Calculated properties

Formula & Symmetry & Method & Result \\
\hline
Na3Mg2SbS6(111) surface & C2/m & r2SCAN & surface energy γ 0.55 J/m2 \\
Ga2SiTe & I-42d & r2SCAN & ε_∞ (r2SCAN) 12.31 \\